Calculated properties

| Formula | Case | Theory | Remark | Result |
|---|---|---|---|---|
| isolated system of one neutral phosphorus atom and one neutral cadmium atom | lowest electronic state found, spin-unrestricted | scalar-relativistic CCSD(T) | unlike r2SCAN's | number of unpaired electrons (nα − nβ) at r = 2.2 Å 1 |
| isolated system of one neutral hydrogen atom and one neutral gallium atom | lowest electronic state found, spin-unrestricted | scalar-relativistic CCSD(T) | unlike r2SCAN's | number of unpaired electrons (nα − nβ) at r = 0.6 Å 0.00 |
| isolated system of one neutral tungsten atom and one neutral mercury atom | lowest electronic state found, spin-unrestricted | scalar-relativistic ωB97M-V | unlike r2SCAN's | number of unpaired electrons (nα − nβ) at r = 0.8 Å 2; number of unpaired electrons (nα − nβ) at r = 2 Å 4 |
| an isolated pair of neutral Ge and Ta atoms | lowest electronic state found, spin-unrestricted | scalar-relativistic MP2 | unlike r2SCAN's | number of unpaired electrons (nα − nβ) at r = 1.6 Å 1; number of unpaired electrons (nα − nβ) at r = 1.8 Å 1; number of unpaired electrons (nα − nβ) at r = 2 Å 1; number of unpaired electrons (nα − nβ) at r = 2.2 Å 1 |